DFT results

| Crystal | Symmetry | Case | Method | Result | lab value |
|---|---|---|---|---|---|
| Nb3MoAl2C2 | P3m1, No. 156 | - | TM | density of states within about 0.2 eV of the Fermi energy 0.385 states/eV per atom | - |
| SrCu4Ag | F-43m, No. 216 | in the unit cell of SrPd4Ag | WC | density of states within about 0.2 eV of the Fermi energy 0.509 states/eV per atom | - |
| ScZn3 | Fm-3m | - | hybrid DFT (HSE06) | density of states within about 0.2 eV of the Fermi energy 0.260 states/eV per atom; Fermi velocity averaged over the Fermi surface 9.303 10⁵ m/s | - |
| L21 TiCo2Ge | - | - | MS1 | density of states within about 0.2 eV of the Fermi energy 0.209 states/eV per atom; Fermi velocity averaged over the Fermi surface 4.560 10⁵ m/s; spin polarisation near the Fermi level 100 %; maximum local spin moment 1.149 μ_B | - |
| SnSi3 | P-6m2, No. 187 | - | DFT (r2SCAN) | density of states within about 0.2 eV of the Fermi energy 0.096 states/eV per atom | - |
| D03 Fe3Ga | Fm-3m | +2.25% shear strain between [001] and [110] | DFT (r2SCAN) | density of states within about 0.2 eV of the Fermi energy 0.882 states/eV per atom; Fermi velocity averaged over the Fermi surface 3.010 10⁵ m/s; spin polarisation near the Fermi level -62.75 %; maximum local spin moment 2.716 μ_B; strain energy per atom 0.598 meV atom⁻¹; shearing stress (τ) 1.244 GPa | unstrained Fe3Ga (Fm-3m): ordered moment = 1.5 μB (for Fe, 298 K, site A) |
| Zr2Te | P63/mmc, No. 194 | - | DFT (LDA) | density of states within about 0.2 eV of the Fermi energy 0.429 states/eV per atom | - |
| BaZn2SiGe | Imm2 | on the lattice of BaZn2AlGe | DFT (PBEsol) | density of states within about 0.2 eV of the Fermi energy 0.251 states/eV per atom; polarization-averaged intraband plasma energy 2.908 eV; bulk resistivity × MFP, directional mean 37.92 10⁻¹⁶ Ω m² | - |
| WAs2 (tungsten diarsenide) | C2/m, No. 12 | (010)-plane biaxial strain: -1.2% | r2SCAN+SOC | density of states within about 0.2 eV of the Fermi energy 0.356 states/eV per atom | - |
| LuPb | Cmcm | on the lattice of ScPb | DFT (LDA) | density of states within about 0.2 eV of the Fermi energy 0.487 states/eV per atom; Fermi velocity averaged over the Fermi surface 5.301 10⁵ m/s | - |
| ZrTiW2N2 | Amm2 | - | optPBE-vdW | density of states within about 0.2 eV of the Fermi energy 0.701 states/eV per atom | - |
| Zr2InN MAX phase | - | (0001)-plane biaxial strain: -1.5% | hybrid DFT (HSE06) | density of states within about 0.2 eV of the Fermi energy 0.313 states/eV per atom; strain energy per atom 6.199 meV atom⁻¹; mean in-plane stress (negative in compression) -4.077 GPa | - |